Calculated properties

1. otherwise H-covered 4H-SiC(0001) with bilayer steps, reaction PH3(g) → PH2* + H* (dissociative adsorption; PH2 goes to the Si atom and H to the C atom) at an atom of a step's edge and the lower terrace's nearest (bare C and bare Si), 2.62 nm² cell: r²SCAN+rVV10 (remark: not checked against measurements) binding energy before reaction (negative if bound) -1.44 eV, reaction energy from separated reactants to product -3.53 eV
2. the reaction CH4* → CH3* + H* on Si-terminated TiSi(210) (axes b < c < a): RPBE//rev-vdW-DF2 transition-state energy relative to the gas-phase reactant 1.42 eV
3. MoOI$_4$* → MoOI$_3$* + I* on the Si-terminated (10$\bar{1}$1) surface of hexagonal MoSi$_2$: harmonic transition-state theory on r²SCAN+rVV10//rev-vdW-DF2 (remark: the same calculation in rev-vdW-DF2 missed its lab check on barriers; the surface itself rearranges; the saddle has no imaginary mode on a rigid slab; the saddle is mainly another motion than the bond's breaking; further bonds break past the saddle) log10(k$_{rev}$/s⁻¹) at 300 °C, per site at unit coverages 1.5
4. gaseous Ni(NH2), name: amidonickel: ωB97X-D3(BJ) ZPE correction 0.634 eV
5. free-standing (010) slab of polar orthorhombic (Pca21) ZrO$_2$ with 6 cation layers, polar axis along c, each face with 2 extra O in peroxide form per 27 Å² surface cell: r²SCAN+rVV10 (remark: not checked against measurements; the k-mesh can miss a band edge) EA (bulk band edge, mean of both faces) 4.93 eV
6. Si-I, substitutional Ce impurity: DD-RSH-CAM shortest Ce–Si bond length, q = +1 2.75 Å, magnitude of the Ce displacement from its lattice site for defect charge +1 1.16 Å, shortest Ce–Si bond length, q = 0 2.77 Å, magnitude of the Ce displacement from its lattice site for defect charge 0 1.13 Å, shortest Ce–Si bond length, q = -1 2.78 Å, magnitude of the Ce displacement from its lattice site for defect charge -1 1.11 Å
7. clean W(110), C atom (bonded to 2 H and 2 C) of intact adsorbed EtCOOH, coverage 0.88 × 10¹⁴ cm⁻²: r²SCAN+rVV10 d$_{min}$(C–H) 1.09 Å, longest C-H bond distance 1.10 Å, length of the shortest carbon–carbon bond 1.51 Å, d$_{max}$(C–C) 1.52 Å, vertical distance above the highest heavy atom of the adsorbate-free surface 3.4 Å
8. bare Cu(111), C atom (bonded to 3 H and C) of intact adsorbed EtSH, coverage 1.14 per nm²: r²SCAN+rVV10 d$_{min}$(C–H) 1.09 Å, longest C-H bond distance 1.10 Å, carbon–carbon bond length 1.51 Å, vertical distance above the highest heavy atom of the adsorbate-free surface 3.4 Å
9. wurtzite CdS (P6$_3$mc), Na interstitial defect: r²SCAN+rVV10 Bader charge on Na for defect charge state q = +1 0.84 e
10. CsCl-type NiAl(110) / one sheet of 2H-TaS2 / CsCl-type NiAl(110) junction, listed from the bottom up, matched at 4:5:4 surface cells, strained by up to 1.4%, each crystal's close-packed rows turned from the last one's by 25° then 25°, taking the sheet's zigzag rows: r²SCAN+rVV10 (remark: the same calculation in r2SCAN missed its lab check; an idealized interface) work of adhesion (between the 2H-TaS2 and the upper NiAl) 1.36 J/m²
11. L21 Ni$_2$HfAl: r²SCAN+SOC (remark: not checked against measurements) Sharvin conductance per unit area through the (001) plane 0.664 ×10¹⁵ S/m², Sharvin conductance per unit area through the (110) plane 0.762 ×10¹⁵ S/m², Sharvin conductance per unit area through the (111) plane 0.821 ×10¹⁵ S/m², ballistic conductance per area, mean over all planes 0.761 ×10¹⁵ S/m²
12. baddeleyite-type HfO$_2$, W on the Hf site, q = +2: HSE06 4th shortest W–O interatomic distance 1.99 Å, bond-stretching force constant k between W and its 4th closest O atom 7.4 eV/Å², 5th shortest W–O interatomic distance 2.01 Å, bond-stretching force constant k between W and its 5th closest O atom 6.0 eV/Å², 6th shortest W–O interatomic distance 2.13 Å, bond-stretching force constant k between W and its 6th closest O atom 1.5 eV/Å²
13. Se–Se pair (neutral atoms, isolated), energy: CM frame, scattering: classical, potential: repulsive part, state: lowest found: scalar-relativistic PBE0 (remark: not checked against measurements) transport cross-section σ$_{tr}$ at E = 100 eV 4.19 Å², transport cross-section σ$_{tr}$ at E = 300 eV 2.57 Å², transport cross-section σ$_{tr}$ at E = 1000 eV 1.41 Å², transport cross-section σ$_{tr}$ at E = 3000 eV 0.737 Å²
14. amorphous SiO$_2$ with 4.1 OH/nm², RuO4 adsorbed on a full inhibitor layer of octylphosphonic acid (bound by OctPO3H2 + OH* → PC8H18O3* + H2O; 4.1 per nm²), less one molecule per cell,, simulation cell cross-section 1.45 nm²: r²SCAN+rVV10 (remark: one patch of a glass that a learned potential made; the reference layer relaxed to a lower form; the slab has a lower form) closest approach of the molecule's Ru to any inhibitor H atom 2.99 Å, height of the precursor Ru atom above the topmost heavy atom of the undisturbed layer -1.8 Å, net Bader charge on the adsorbed molecule -0.06 e
15. β-Si3N4 (P63/m), Al on Si's site next to C on Si's site, charge 0, spin 1/2, about C1 symmetry, nucleus: Si with 4 N at 1.72 to 1.74 Å, 1.72 Å from the atom with the most spin, the lower in isotropic coupling's size of 2 such: DD-PBE0 on HSE06 geometries Voronoi atomic spin population ρ 0.011 electrons
16. amorphous 4:1:1 indium-gallium-zinc oxide, In atom (bonded to 5 O; to 6 O without the defect; 2.85 Å from the defect) at an O vacancy holding one H (charge -1; as H on metal; the missing O was bonded to 3 In and 1 Zn; nearest metals Ga at 1.7 Å, In at 1.7 Å, In at 2.5 Å, In at 2.9 Å and Zn at 3.2 Å): HSE06 on r²SCAN geometries (remark: such values missed their lab check, which had only other elements; a learned potential made the glass; metals trap two of the electrons, and in HSE06 such forms are almost never as stable as charge +1) ¹¹⁵In quadrupolar coupling constant C_Q 301 MHz
17. the gas-phase abstraction SiH(N(CH3)2)3 + OH → Si(N(CH3)2)3 + H2O: r²SCAN-D4//ωB97X-D3(BJ) heat of reaction ΔH at 298 K -105.6 kJ/mol
18. zinc-blende ZnS, S-site vacancy, lowest-energy configuration for each charge state: r2SCAN (remark: not checked against measurements) relaxation volume for q = +2, E$_F$ at the VBM 21.3 Å³, V$_{rel}$ (q = +2, E$_F$ = CBM) 40.0 Å³, slope of defect formation energy vs. (001) biaxial tensile strain, charge state +2, Fermi level at VBM -84 meV/%, dE_f/dε (uniaxial stress ∥ [110], tensile ε > 0, q = +2, E$_F$ = E$_{VBM}$) -43 meV/%
19. decomposition SiCl$_2$I* → SiClI* + Cl* over Si-terminated PtSi(011), indexed with b < a < c: rev-vdW-DF2 (remark: not checked against measurements) ΔE$_r$ (each adsorbed species calculated separately) -0.41 eV
20. fifth transition state in the aqueous cleavage of the Si-O bond of SiF3-OPO(OH)2 (a cluster model of phosphosilicate glass) by HF2⁻, 3 further explicit waters, etchant at 1 mol/L, associative path; at this point: Si-F forms and H transfer: B3LYP-D4/C-PCM silicon–oxygen separation along the bond to the leaving group 1.701 Å, imaginary frequency magnitude 52 1/cm, interatomic distance r(Si-F) for the developing bond 2.993 Å, entering group–reaction centre–leaving group angle 75 deg
21. amorphous 1:1:4 indium-gallium-zinc oxide, O atom (of a hydroxyl; neighbours Zn at 1.96 Å (which has 4 O), Zn at 2.01 Å (4 O), In at 2.36 Å (5 O); H at 0.980 Å; 0.98 Å from the defect) at interstitial H (charge +1; as a hydroxyl; nearest metals Zn at 2.3 Å, Zn at 2.4 Å, Zn at 2.5 Å, Zn at 2.6 Å and In at 2.7 Å): r²SCAN with half a core hole (remark: such values missed their lab check; a learned potential made the glass) chemical shift of the O K absorption edge onset vs. the same atom with the defect absent 2.61 eV, O K-edge XANES centroid shift (same atom, with defect minus without) 1.29 eV
22. an isolated pair of neutral F and Ca atoms, lowest electronic state found, relative to the separate atoms: scalar-relativistic MP2 (remark: not checked against measurements) energy relative to the separated atoms at R = 1.5 Å -2.166 eV, energy relative to the separated atoms at R = 1.6 Å -3.926 eV
23. a-InZnO (In:Zn = 1:1), O atom (bonded to 2 In and 2 Zn; to 2 In and 3 Zn without the defect; 3.43 Å from the defect) at interstitial H (charge +1; as a hydroxyl; nearest metals Zn at 2.4 Å, Zn at 2.6 Å, In at 2.6 Å, In at 2.8 Å and In at 3.0 Å): HSE06 on r²SCAN geometries (remark: such values missed their lab check; a learned potential made the glass) ¹⁷O quadrupole coupling C_Q (eQV_zz/h) -3.65 MHz
24. gaseous As(CF3), name: (trifluoromethyl)arsenic: B2GP-PLYP-D3(BJ)//ωB97X-D3(BJ) (remark: not checked against measurements) IP_vert 9.98 eV, AIE (cation rearranges) 8.61 eV, vertical EA 1.58 eV, adiabatic electron affinity 1.70 eV, vertical detachment energy (VDE) of the anion 1.81 eV
25. CCHCHCHCCHC_ads on rhodium (211): rev-vdW-DF2 net charge of the adsorbed species by Bader analysis -0.87 e, adsorbate-induced work function change, one adsorbate per 1.07 nm² -0.71 eV, highest-frequency harmonic mode of the adsorbate 3074 1/cm
26. gaseous MoCl3(NCMe), name: (acetonitrile)trichloromolybdenum: B2GP-PLYP-D3(BJ)//ωB97X-D3(BJ) (remark: not checked against measurements) IP_vert 7.71 eV, adiabatic IP 6.84 eV, vertical EA 1.25 eV, adiabatic electron affinity 2.21 eV, vertical detachment energy (VDE) of the anion 2.78 eV
27. W_3/hydroxylated α-Al$_2$O$_3$(0001) with 15.3 μ-OH per nm², unreacted adsorbed state: rev-vdW-DF2 (remark: the same calculation in r2SCAN+rVV10 missed its lab check; rests on an intact structure that is metastable against reacting with the surface; the flat form isn't level) energy of the heaped or upright form less the flat-lying form -0.11 eV
28. In at an Ta site in a-Ta$_4$N$_5$, site-averaged: RPBE on r²SCAN geometries (remark: not checked against measurements; a learned potential made the glass) energy of substitution with In and Ta chemical potentials taken from the bulk elements 3.15 eV
29. amorphous 5:1:6 indium-gallium-zinc oxide, O atom (bonded to 2 In and 1 Zn; to 2 In and 2 Zn without the defect; 3.75 Å from the defect) at an O vacancy holding one H (charge +1; as H on metal; the missing O was bonded to 2 In and 2 Zn; nearest metals Zn at 2.0 Å, In at 2.2 Å, Zn at 2.2 Å, In at 2.3 Å and Ga at 3.7 Å): HSE06 on r²SCAN geometries (remark: such values missed their lab check; a learned potential made the glass) ¹⁷O quadrupole coupling C_Q (eQV_zz/h) 5.53 MHz
30. a shorted capacitor of tetragonal (P4mm) KNbO3 (001) between Pt(001) electrodes, 17 cation planes thick, ending in KO, fcc Pt strained to fit the film, abrupt single-domain model: r²SCAN+rVV10 (remark: not checked against measurements) mid-film out-of-plane polarization as a fraction of the bulk value 73 %
31. gaseous CoEt(CO)3, name: tricarbonyl(ethyl)cobalt: ωB97M-V//ωB97X-D3(BJ) Co 3d weight in the hole orbital created by vertical ionization 75 %, C 2p weight in the hole orbital created by vertical ionization 10 %, O 2p weight in the hole orbital created by vertical ionization 6 %, C 2s weight in the hole orbital created by vertical ionization 5 %, r$_{rms}$ of the orbital vacated on vertical ionisation 1.3 Å
32. Mo(110), with half a layer of O in threefold hollows (2×1), Cl atom (bonded to 3 Mo of the surface) of the adsorbed product of the step HfCl4 → HfCl3* + Cl*, coverage 0.89 per nm²: RPBE ΔSCF on r²SCAN+rVV10 geometries (remark: not checked against measurements; the product may have lower forms) Cl 2p3/2 XPS chemical shift referenced to Cl bonded to Hf in the free HfCl$_4$ molecule after addition of the adsorbate-free surface's work function -2.12 eV